First-principles data

## biaxially strained (−1.5%) clean Si(001)-(2×1), reaction Ge2H6(g) → GeH3* + GeH3* (dissociative adsorption; the two halves go to facing atoms of two dimer rows) at whichever two nearby dimer atoms give the lowest path (bare Si and bare Si), surface cell area 2.29 nm²
r2SCAN+rVV10 results
remark: not checked against measurements; a state with two lone dangling bonds may have a lower, spin-polarized form
reaction energy relative to the separated reactants: -2.16 eV

## clean copper (111) surface, reaction [C5HF6O2]* + Ru(tmm)(CO)3 → [C5HF6O2]Ru(tmm)(CO)2* + CO (Ru(tmm)(CO)3 = tricarbonyl(trimethylenemethane)ruthenium) at a full inhibitor layer of hexafluoroacetylacetone (enol) (bound by Hhfac → C5HO2F6* + ½ H2; 2.7 per nm²), 1.48 nm² surface unit cell
rev-vdW-DF2//r2SCAN+rVV10 results
remark: not checked against measurements; the separated products may be too high
reaction energy from the separated reactants to the separated products: 1.72 eV

## clean ruthenium (0001) surface, reaction HfI4 → HfI3* + I* at a full inhibitor layer of butanal (bound by butanal → C4H7O* + ½ H2; 3.8 per nm²), 1.57 nm² surface unit cell
optB88-vdW//r2SCAN+rVV10 results
remark: not checked against measurements; the inhibitors move aside, over an unknown barrier
energy change of reaction from isolated reactants to adsorbed products: -2.41 eV

## reaction Ni(dmap)* + H* → Ni* + Hdmap* on Ni/Si-terminated NiSi(111), Hdmap: 1-dimethylamino-2-propanol, dmap: 1-dimethylamino-2-propoxide
RPBE//rev-vdW-DF2 results
remark: this method puts whole depositions too far uphill
reaction energy for separately adsorbed reactants and products: 1.65 eV

## the reaction Ti(CH2)Cl3* → TiCl3* + CH2* on Si-terminated C49-TiSi2(021) (axes a < c < b)
rev-vdW-DF2 results
remark: this method puts whole depositions too far uphill; the surface itself rearranges
reaction energy for separately adsorbed reactants and products: -0.36 eV

## reaction ZrCl4* + H* → ZrCl3* + HCl* on Si-terminated ZrSi2(021) (axes c < a < b)
RPBE//rev-vdW-DF2 results
remark: this method puts whole depositions too far uphill
reaction energy for separately adsorbed reactants and products: 1.10 eV

## pristine α-Al$_2$O$_3$(1$\bar{1}$02), etch step HBr(g) → Br (on 1 Al) + H (on 1 O) (HBr splitting its H-Br bond, starting over Al and O), 1.22 nm² supercell
rev-vdW-DF2//r2SCAN+rVV10 results
remark: not checked against measurements
reaction energy from separated reactants to product: -1.90 eV

## the reaction AlH(N(CH3)2)* → Al(N(CH3)2)* + H* on Al/Sc-terminated Al3Sc(111)
rev-vdW-DF2 results
remark: this method puts whole depositions too far uphill
reaction energy for separately adsorbed reactants and products: 0.10 eV

## the reaction SiIN(CH3)2* → SiN(CH3)2* + I* on Si-terminated NbSi2(10-12)
optB88-vdW//rev-vdW-DF2 results
remark: not checked against measurements
reaction energy for separately adsorbed reactants and products: -0.41 eV

## elementary step SiCH3(ads) + H(ads) → CH4(ads) + Si(ads) on Ni(111)
RPBE//rev-vdW-DF2 results
remark: not checked against measurements
reaction energy for separately adsorbed reactants and products: 0.59 eV

## clean molybdenum (110) surface, reaction MoO2Cl2 → MoO2Cl* + Cl* at a full inhibitor layer of 2,2,6,6-tetramethyl-3,5-heptanedione (enol) (bound by Hthd → C11H19O2* + ½ H2; 1.3 per nm²), 1.54 nm² surface unit cell
r2SCAN+rVV10 results
remark: not checked against measurements
energy change of reaction from isolated reactants to adsorbed products: -5.55 eV

## reaction Mo(N(CH3)2)2* → Mo(CH3NCH2)(N(CH3)2)* + H* on Si-terminated hexagonal MoSi2(10-11)
rev-vdW-DF2 results
remark: this method puts whole depositions too far uphill
reaction energy for separately adsorbed reactants and products: -0.02 eV